Calculated properties

Crystal, Space group, Case, Method, Remark, Result
non-crystalline In–Ga–Zn oxide with [In]:[Ga]:[Zn] = 2:3:1, -, "O atom (neighbours Ga at 1.89 Å (which has 4 O), Zn at 2.02 Å (4 O), Zn at 2.04 Å (4 O), In at 2.13 Å (5 O); 2.64 Å from the defect) at an O vacancy (charge +2; the missing O was bonded to 2 In and 2 Ga; nearest metals Ga at 2.2 Å, In at 2.4 Å, In at 2.5 Å, Ga at 3.0 Å and Ga at 3.3 Å), 1 eV smearing, energy calibration from the experimental ZnO peak position", r2SCAN with a full core hole, not checked against measurements; a learned potential made the glass, "O K-edge σ_abs at peak 1 of 2 1.31 Mb; O K-edge XANES peak height (absolute cross section, 2nd of 2 peaks) 0.38 Mb"
clean Pd(111), -, "ordered monolayer of the phosphonic acid C10H6F17O3P (R-PO(OH)2 → RPO3H* + ½ H2, R = 1H,1H,2H,2H-perfluorodecyl), areal density 2.54 nm⁻², 1-molecule supercell", r2SCAN+rVV10 on rev-vdW-DF2 geometries, not checked against measurements; r2SCAN+rVV10's magnetism here may be an artefact, work function of the bare surface 5.35 eV
the gas-phase ligand exchange Sc(C2H5)Br2 + Zn(C2H5)2 → Sc(C2H5)2Br + Zn(C2H5)Br, -, -, collision-limit rate theory on ωB97M-V//ωB97X-D3(BJ), "not checked against measurements; no saddle was found, and the real rate may be far lower", log10 of an upper limit on the reaction probability per collision at 100 °C in the high-pressure limit -6.8; log10 of an upper limit on the reaction probability per collision at 200 °C in the high-pressure limit -5.4; log10 of an upper limit on the reaction probability per collision at 300 °C in the high-pressure limit -4.5; log10 of an upper limit on the reaction probability per collision at 400 °C in the high-pressure limit -3.9
ring-opening step cyclo[C(O)CCHCHCCCH2CH2]* -> CHCHCC(O)CH2CH2CC* on the Ir(100) surface, -, -, RPBE//rev-vdW-DF2, -, activation energy from the adsorbed reactant 0.88 eV
NH3-assisted hydrolysis of the Si-H bond of Si(OSiH3)2(SiH3)-H in aqueous solution (cluster model of silicon's native oxide), -, "3 additional explicit water molecules, 1 M etchant, associative mechanism", B3LYP-D4/C-PCM, this method missed its lab check, rise in G at 25 °C evaluated between the same two points as the ωB97M-V barrier 74.2 kJ mol⁻¹
one Ga atom filling a single Si vacancy 5.0 Å beneath the Ni/Si-terminated (010) facet of NiSi, -, b < a < c setting, r2SCAN+rVV10 on rescaled rev-vdW-DF2 geometries, the same calculation in rev-vdW-DF2 missed its lab check on pure metals, "Ga-on-Si defect formation energy E_f (chemical potentials: gas-phase GaH3 − 3/2 H2 for Ga, elemental solid for Si) -1.28 eV"
W(110) with subsurface interstitial Cl, -, "1.8 Cl/nm², most stable site at a depth of 2.15–4.3 Å", rev-vdW-DF2, "metastable, as a structure with a displaced host atom lies over 1 eV lower", perpendicular height of chlorine measured from the outermost atoms of the clean surface -3.38 Å; r(Cl–nearest W) 2.19 Å; q_Bader(Cl) -0.94 e
aqueous cleavage of the Ge-O bond of Ge(GeH3)(OH)2-OGeH3 (a cluster model of germanium's native oxide) by acid hydrolysis with H3O⁺, -, "3 additional explicit water molecules, 1 M etchant, associative mechanism", PBE0-D3(BJ)/SMD//B3LYP-D4, "this method missed its lab check; the change with temperature is unreliable; probably too high, as the hydronium must stay beside the bond", log10 of the Eyring rate constant per bond (s⁻¹) at 80 °C and 1 M etchant 4.7; log10 of the Eyring rate constant per bond (s⁻¹) at 160 °C and 1 M etchant 4.3
Pt substituted for a single top-layer atom at the (100) face of ferromagnetic Ni, -, -, rev-vdW-DF2, -, perpendicular height of platinum measured from the outermost atoms of the clean surface 0.17 Å; Pt off-centering distance 0.17 Å; r(Pt–nearest Ni) 2.52 Å; q_Bader(Pt) -0.50 e; Δm_tot of the slab -0.2 μ_B; maximum host-atom displacement Δr_max 0.05 Å
Al3Ni2, P-3m1, "Mo dissolved, Δμ_i ≤ 0 and vacancy E_f ≥ 0 as the only bounds on the rich limits, no limits from other compounds", RPBE on r2SCAN geometries, the same calculation in r2SCAN missed its lab check; this route is in doubt, "Q (V_Ni mechanism, equilibrium, Ni-rich, from the most stable site) 5.07 eV; activation energy for Al-vacancy-mediated diffusion at equilibrium under Ni-rich conditions, referenced to the most stable site 2.59 eV; activation energy for Ni-vacancy-mediated diffusion at equilibrium under Al-rich conditions, referenced to the most stable site 1.89 eV; Q (V_Al mechanism, equilibrium, Al-rich, from the most stable site) 4.37 eV"
clean Mo(110), -, "one impact of a neutral 5 eV F atom, at normal incidence, lateral offsets 0.87 Å from Mo at the top and 0.84 Å from Mo 2.1 Å down from the top, surface at 0 K, at F_max on the projectile", RPBE on r2SCAN geometries, "not checked against measurements; one trajectory, not a mean", "relative potential energy (reference: substrate at rest, projectile far from the surface) 2.32 eV"
protonolysis channel of the gas-phase IrCl3 + CH3CH(CH3)OH reaction leading to Ir(CH3CH(CH3)O)Cl2 + HCl, -, -, collision-limit rate theory on r2SCAN-D4//ωB97X-D3(BJ), "the same calculation in ωB97M-V missed its lab check on rates; no saddle was found, and the real rate may be far lower; needs a change of spin, so may be far slower; the pair may be trapped as a complex; strong spin-orbit coupling is left out", singlet-channel upper bound on log₁₀[k_∞(100 °C)/(cm³ molecule⁻¹ s⁻¹)] -14.3; singlet-channel upper bound on log₁₀[k_∞(200 °C)/(cm³ molecule⁻¹ s⁻¹)] -13.8; singlet-channel upper bound on log₁₀[k_∞(300 °C)/(cm³ molecule⁻¹ s⁻¹)] -13.5; singlet-channel upper bound on log₁₀[k_∞(400 °C)/(cm³ molecule⁻¹ s⁻¹)] -13.3